First-principles data

| compound | symmetry | system | functional | remark | result |
|---|---|---|---|---|---|
| amorphous In-Ga-Zn oxide (In:Ga:Zn = 1:1:4) | - | O atom (neighbours Ga at 1.81 Å (which has 4 O), Ga at 1.87 Å (4 O), Zn at 1.99 Å (4 O); 3.89 Å from the defect) at interstitial H (charge -1; as H on metal; nearest metals Zn at 1.6 Å, Zn at 1.7 Å, Zn at 2.9 Å, Ga at 3.2 Å and In at 3.5 Å) | r2SCAN ΔSCF | not checked against measurements; a learned potential made the glass; usually not the lowest form at this charge; includes a lasting rearrangement of the glass; without the cell's charged background, about 0.2 eV higher per unit of positive charge | core-level O 1s binding-energy shift (relative to its element's mean in the defect-free film) 0.82 eV |
| amorphous InGaZnO_x (In/Ga/Zn molar ratio 10/1/1) | - | O atom (neighbours In at 2.08 Å (which has 6 O), In at 2.18 Å (6 O), In at 2.26 Å (6 O), In at 2.63 Å (5 O); 2.6 Å from the defect) at an O vacancy (charge 0; the missing O was bonded to 2 In and 1 Zn; nearest metals In at 1.7 Å, In at 1.9 Å, Zn at 2.1 Å, In at 3.4 Å and In at 3.5 Å) | r2SCAN ΔSCF | not checked against measurements; a learned potential made the glass; it may ionize in a larger cell | core-level O 1s binding-energy shift (relative to its element's mean in the defect-free film) -0.36 eV |
| pristine TiN (100) facet | - | O atom (bonded to H and S, and to Ti of the surface) of intact adsorbed MeSO3H, coverage 0.86 per nm² | PBEsol ΔSCF on r2SCAN+rVV10 geometries | not checked against measurements; at best metastable, as a reacted form is lower | core-level O 1s binding-energy shift (relative to O bonded to H and S in gaseous MeSO3H, after adding the adsorbate-free surface's work function) -2.47 eV |
| (101) surface of α-cristobalite SiO2 with a single-silanol density of 4.9 nm⁻² | - | O atom (in C8H21HfN2O2; bonded to C and Hf) of the adsorbed product of the step O-Hf(NEtMe)3* + glycol → O-Hf(NEtMe)2(OCH2CH2OH)* + HNEtMe (earlier: Hf(NEtMe)4 binds at O-H and loses NEtMe as HNEtMe), coverage 0.61 per nm² | HSE06 ΔSCF on r2SCAN+rVV10 geometries | not checked against measurements; the product may have lower forms | core-level O 1s binding-energy shift (relative to O bonded to H and C in gaseous glycol, the mean over its unlike such atoms) -1.98 eV |
| InGaZnO4 | P2/m, no. 10 | indium monovacancy adjacent to hydrogen at an interstitial site, Ga and Zn ordered in rows, charge -2, on the In site with 6 O at 2.15 to 2.21 Å, atom: O with 1 H at 0.98 Å, 1 Zn at 2.03 Å and 2 In at 2.23 Å, 1.0 Å from the defect | r2SCAN ΔSCF | such values missed their lab check | core-level O 1s binding-energy shift (relative to the same site in the perfect crystal) 1.23 eV; core-level O 1s binding-energy shift (relative to the mean over O's sites in the perfect crystal) 0.99 eV; initial-state part of the O 1s shift (relative to the same site in the perfect crystal) 0.41 eV; final-state (screening) part of the O 1s shift (relative to the same site in the perfect crystal) 0.82 eV |
| pristine (010) facet of β-phase Ga2O3 | - | O atom (in C5H7O2; bonded to C, and to Ga of the surface; one of 2 alike) of reacted acetylacetone (enol) (split into C5H7O2 (on Ga) and H (on O)), coverage 0.73 per nm² | PBEsol ΔSCF on r2SCAN+rVV10 geometries | not checked against measurements; the surface is metastable, as it has a lower form; other products may be lower | core-level O 1s binding-energy shift (relative to O bonded to C in gaseous Hacac) 1.00 eV |
| amorphous In-Ga-Zn oxide (In:Ga:Zn = 2:1:1) | - | O atom (neighbours Ga at 1.86 Å (which has 4 O), Ga at 1.94 Å (5 O), Ga at 2.13 Å (5 O), Zn at 2.17 Å (5 O); 3.79 Å from the defect) at an O vacancy holding one H (charge +1; as H on metal; the missing O was bonded to 1 In, 1 Ga and 2 Zn; nearest metals In at 1.9 Å, Zn at 2.0 Å, Zn at 2.1 Å, Ga at 2.2 Å and Ga at 3.6 Å) | r2SCAN ΔSCF | not checked against measurements; a learned potential made the glass; without the cell's charged background, about 0.2 eV higher per unit of positive charge | core-level O 1s binding-energy shift (relative to its element's mean in the defect-free film) 0.30 eV |
| Mo(110), with half a layer of O in threefold hollows (2×1) | - | O atom (bonded to Ru) of intact adsorbed RuO4, coverage 0.89 per nm² | RPBE ΔSCF on r2SCAN+rVV10 geometries | not checked against measurements; partly dissociated, with a bond stretched by over 18%; at best metastable, as a reacted form is lower; a bond of the surface opens | core-level O 1s binding-energy shift (relative to O bonded to Ru in gaseous RuO4, after adding the adsorbate-free surface's work function) -3.78 eV |
| amorphous Al2O3 surface with OH at an areal density of 7.2 nm⁻² | - | O atom (bonded to H and C; accepting an H bond from O, donating an H bond to O) of intact adsorbed acetylacetone (enol), coverage 0.90 per nm² | HSE06 ΔSCF on r2SCAN+rVV10 geometries | not checked against measurements; one small patch, and a learned potential made the glass; the surface is metastable, as it has a lower form | core-level O 1s binding-energy shift (relative to O bonded to H and C in gaseous Hacac) 0.65 eV |
| amorphous InGaZnO_x (In/Ga/Zn molar ratio 3/1/2) | - | O atom (neighbours In at 2.08 Å (which has 5 O), In at 2.10 Å (5 O), In at 2.16 Å (5 O)), defect-free, quenched sample 1 | HSE06 ΔSCF on r2SCAN geometries | not checked against measurements; a learned potential made the glass | core-level O 1s binding-energy shift (relative to its element's mean in the defect-free film) -0.23 eV |
| all-amorphous Al2O3-on-InGaZnO4 stack | - | O atom (bonded to 1 Ga at 1.97 Å, 1 Zn at 2.09 Å and 2 In at 2.11 to 2.45 Å; 1.2 Å from the defect's centre; 6.8 Å into the amorphous InGaZnO4 from the interface) at an O vacancy (charge +2; 6.4 Å into the amorphous InGaZnO4 from the interface) in a stack | PBEsol ΔSCF on HSE06 geometries | atoms' shifts narrowly missed their lab check; one small model of the interface; includes a wider rearrangement of the stack; atoms move off their sites; the defect has rebonded away from its first site | core-level O 1s binding-energy shift (relative to the mean line inside the amorphous InGaZnO4 without the defect) 0.88 eV; initial-state part of the O 1s shift (relative to the mean line inside the amorphous InGaZnO4 without the defect) 1.03 eV; final-state (screening) part of the O 1s shift (relative to the mean line inside the amorphous InGaZnO4 without the defect) -0.15 eV |
| SiO2 film on the Si(110) substrate | - | O atom (bonded to 2 Si at 1.58 to 1.66 Å with an angle of 137°; 1.6 Å from the defect's centre; 1.8 Å into the amorphous SiO2 from the interface) at a Si dangling bond (backed by two O and one Si) (charge +1; 1.0 Å into the amorphous SiO2 from the interface) in a stack | HSE06 ΔSCF | atoms' shifts narrowly missed their lab check; one small model of the interface | core-level O 1s binding-energy shift (relative to the same atom without the defect) 1.33 eV |
| bixbyite In2O3 | Ia-3, no. 206 | zirconium-for-indium substitution adjacent to an indium monovacancy, charge -2, on the In site with 6 O at 2.18 Å and the In site with 6 O at 2.13 to 2.23 Å, atom: O with 1 Zr at 2.06 Å and 2 In at 2.07 to 2.11 Å, 2.1 Å from the defect | r2SCAN ΔSCF | such values missed their lab check | core-level O 1s binding-energy shift (relative to the perfect crystal) -1.03 eV; initial-state part of the O 1s shift (relative to the perfect crystal) -1.22 eV; final-state (screening) part of the O 1s shift (relative to the perfect crystal) 0.19 eV |
| tetragonal SnO | - | oxygen divacancy, charge +2, atom: O with 4 Sn at 2.17 to 2.36 Å, 2.5 Å from the defect | HSE06 ΔSCF on r2SCAN geometries | such values missed their lab check | core-level O 1s binding-energy shift (relative to the perfect crystal) 0.46 eV |
| amorphous Ga-Zn oxide (Ga:Zn = 1:1) | - | O atom (neighbours Ga at 1.89 Å (which has 4 O), Ga at 1.94 Å (4 O), Zn at 2.05 Å (5 O), Ga at 2.26 Å (5 O); 3.7 Å from the defect) at an O vacancy holding one H (charge +1; as H on metal; the missing O was bonded to 2 Ga and 2 Zn; nearest metals Zn at 1.6 Å, Zn at 1.9 Å, Ga at 3.1 Å, Zn at 3.1 Å and Ga at 3.2 Å) | HSE06 ΔSCF on r2SCAN geometries | not checked against measurements; a learned potential made the glass; includes a lasting rearrangement of the glass; without the cell's charged background, about 0.2 eV higher per unit of positive charge | core-level O 1s binding-energy shift (relative to its element's mean in the defect-free film) 0.39 eV |
| all-amorphous Al2O3-on-In3GaZn2O8 stack | - | O atom (bonded to 1 Ga at 1.84 Å, 1 Zn at 2.01 Å and 2 In at 2.24 to 2.30 Å; 4.9 Å into the amorphous In3GaZn2O8 from the interface) in a stack | r2SCAN ΔSCF on HSE06 geometries | atoms' shifts narrowly missed their lab check; one small model of the interface | core-level O 1s binding-energy shift (relative to the mean line inside the amorphous In3GaZn2O8) 0.51 eV |
| clean C54 TiSi2(001) surface | - | O atom (in CO; bonded to C, and to Ti of the surface) of reacted CoCp(CO)2 (split into C5H5Co (on Si and Ti), CO (on Ti) and CO (on Si and Ti)), coverage 0.64 per nm² | r2SCAN ΔSCF on r2SCAN+rVV10 geometries | not checked against measurements; the thin slab distorts; the surface is metastable, as it has a lower form; other products may be lower | core-level O 1s binding-energy shift (relative to O bonded to C in gaseous CoCp(CO)2, after adding the adsorbate-free surface's work function) -4.69 eV; initial-state part of the O 1s shift (relative to O bonded to C in gaseous CoCp(CO)2, after adding the adsorbate-free surface's work function) -1.52 eV; final-state (screening) part of the O 1s shift (relative to O bonded to C in gaseous CoCp(CO)2, after adding the adsorbate-free surface's work function) -3.17 eV |
| Si(100)-(2×1):H,OH with one of each on every dimer and all OH along the same edge of the row | - | O atom (in CO; bonded to C) of reacted CO (inserted into a surface Si-Si bond), coverage 0.85 per nm² | HSE06 ΔSCF on r2SCAN+rVV10 geometries | not checked against measurements; other products may be lower; less sure, as electrons probably drifted into a level that the hole pulls down | core-level O 1s binding-energy shift (relative to O bonded to C in gaseous CO) -7.19 eV |
| amorphous Al2O3 sandwiched between Mo(110) electrodes with 6.2 additional O atoms/nm² | - | O atom (bonded to 2 Al at 1.73 to 1.84 Å and 1 Mg at 1.93 Å; bonded to the added Mg; 3.8 Å into the amorphous Al2O3 from the electrode's outer plane) at Mg on Al's site (2.5 Å into the amorphous Al2O3 from the electrode's outer plane) in a stack | PBEsol ΔSCF on r2SCAN geometries | atoms' shifts narrowly missed their lab check; one small model of the interface; the stack has a lower, rebuilt form; the shift's zero is unsure by a few tenths of an eV | core-level O 1s binding-energy shift (relative to the mean line 3 to 5.5 Å from the metal in the amorphous Al2O3 without the defect) -0.98 eV; initial-state part of the O 1s shift (relative to the mean line 3 to 5.5 Å from the metal in the amorphous Al2O3 without the defect) -1.11 eV; final-state (screening) part of the O 1s shift (relative to the mean line 3 to 5.5 Å from the metal in the amorphous Al2O3 without the defect) 0.13 eV |
| β-Si3N4 | - | aluminum-for-silicon substitution adjacent to oxygen at an interstitial site, charge -1, atom: O with 1 N at 1.51 Å and 1 Al at 1.88 Å, part of the defect | r2SCAN ΔSCF | such values missed their lab check | core-level O 1s binding-energy shift (relative to O on N's site at charge +1) -3.73 eV; initial-state part of the O 1s shift (relative to O on N's site at charge +1) -3.53 eV; final-state (screening) part of the O 1s shift (relative to O on N's site at charge +1) -0.20 eV |
| cassiterite (SnO2) | - | aluminum-for-tin substitution, charge -1, atom: O with 1 Al at 1.95 Å and 2 Sn at 2.04 to 2.06 Å, 2.0 Å from the defect | PBEsol ΔSCF on r2SCAN geometries | such values missed their lab check | core-level O 1s binding-energy shift (relative to the perfect crystal) -0.68 eV |
| Al2O3-covered GaN(0001) | - | O atom (bonded to 3 Al at 1.79 to 2.17 Å; 5.1 Å from the defect's centre; 4.7 Å into the amorphous Al2O3 from the interface at the N face (000-1) of GaN) at an O vacancy (charge 0; 4.8 Å into the amorphous Al2O3 from the interface at the Ga face (0001) of GaN) in a stack | HSE06 ΔSCF | atoms' shifts narrowly missed their lab check; one small model of the interface; the glass has partly ordered | core-level O 1s binding-energy shift (relative to the mean line inside the amorphous Al2O3 without the defect) -0.92 eV |
| TiN(001)/a-HfO2/TiN(001) stack with 5.2 extra O atoms per nm² | - | O atom (bonded to 1 Ti at 1.96 Å and 2 Hf at 2.09 to 2.24 Å; 2.3 Å from the defect's centre; 2.1 Å into the amorphous HfO2 from the electrode's outer plane) at an O vacancy (2.1 Å into the amorphous HfO2 from the electrode's outer plane) in a stack | r2SCAN ΔSCF | atoms' shifts narrowly missed their lab check; one small model of the interface; the stack has a lower, rebuilt form | core-level O 1s binding-energy shift (relative to the same atom without the defect) 0.39 eV |
| all-amorphous SiO2-on-InGaZnO4 stack | - | O atom (bonded to 1 Si at 1.60 Å and 1 In at 2.01 Å with an angle of 136°; 1.5 Å from the defect's centre; 1.1 Å into the amorphous SiO2 from the interface) at interstitial H (charge +1; at the interface) in a stack | PBEsol ΔSCF on HSE06 geometries | atoms' shifts narrowly missed their lab check; one small model of the interface; includes a wider rearrangement of the stack; includes this model's interface dipole | core-level O 1s binding-energy shift (relative to the mean line inside the amorphous InGaZnO4 without the defect) 0.95 eV; initial-state part of the O 1s shift (relative to the mean line inside the amorphous InGaZnO4 without the defect) -0.11 eV; final-state (screening) part of the O 1s shift (relative to the mean line inside the amorphous InGaZnO4 without the defect) 1.06 eV |